r2SCAN+rVV10 run on orthorhombic Mo2C (010)/trigonal SrSb2O6 (10-11) (remark: this method failed a lab check: work of separation) finished: W_sep = 2.77 J/m^2
r2SCAN+rVV10 run on R32 Ni3Se2(10-11) on Fm-3m CoO(100) finished: shortest interfacial contact distance = 2.63 angstrom, interfacial dipole shift = 0.902 eV
r2SCAN+rVV10 run on HfS3 on phosphorene finished: interface binding energy = 17.4 meV/Å^2, vdW gap width = 3.46 angstrom, dipole-induced potential step at the interface = -0.0939 eV
r2SCAN+rVV10 with HSE06 band edges run on monoclinic ScTaO4 (010) on a hexagonal GaN (10-10) substrate finished: hole barrier from ScTaO4 into GaN = -2.09 eV, electron barrier from GaN into ScTaO4 = 0.503 eV
r2SCAN+rVV10 run on P21/c Bi2O3(010) on C2/c Nb2O5(100) finished: W_sep = 0.675 J/m^2, shortest interfacial contact distance = 1.87 angstrom, interfacial dipole shift = -2.13 eV
r2SCAN+rVV10 with HSE06 band edges run on ZrSSe on ZrS2 finished: electron barrier from ZrS2 into ZrSSe = 0.0510 eV
r2SCAN+rVV10 with HSE06 band edges run on tetragonal K2MgH4 (001) on a tetragonal KGa3 (112) substrate finished: hole barrier from K2MgH4 into KGa3 = -2.29 eV, electron barrier from KGa3 into K2MgH4 = 1.80 eV
DFT-HSE06 run on InGeSe [R-3m, #166] finished: calculated band gap = 0.75 eV